Q: What does r2SCAN+rVV10 give for ordered In0.5Al0.5As (space group Pna21, No. 33)?
A: The calculated band-gap energy is 1.38 eV.

Q: What does GW (G0W0@r2SCAN) give for calcium dioxide (CaO2) (space group Pa-3, No. 205)?
A: The calculated band-gap energy is 7.05 eV.